First-principles data

formula	case	method	remark	Morse estimate of the anharmonic vibrational wave number [cm-1]
a-SiO2 terminated by OH at an areal density of 4.1 nm⁻²	band of the O-H stretch of hydrogen-bonded OH bonded to Mo and Si (one mode per cell) at the reacting site before the step O-H* + O-MoCl4* → (O)2MoCl3* + HCl (earlier: MoCl5 binds at O-H and loses Cl as HCl), cell covering 1.5 square nanometres	r²SCAN+rVV10	such values missed their lab check in r2SCAN+rVV10; one small patch, and a learned potential made the glass; rough for a hydrogen-bonded group	3021
β-phase Si3N4 (0001) surface with areal densities of 6.0 NH2/nm² and 6.0 NH/nm²	band of the symmetric N-H stretch of weakly hydrogen-bonded NH2 bonded to Hf and Si (one mode per cell) at the reacting site after the step N-HfCl3* + NH3 → N-HfCl2(NH2)* + HCl (earlier: HfCl4 binds at N-H and loses Cl as HCl), cell covering 1.5 square nanometres	r²SCAN+rVV10	such values missed their lab check in r2SCAN+rVV10; the product may have lower forms; rough for a hydrogen-bonded group	3325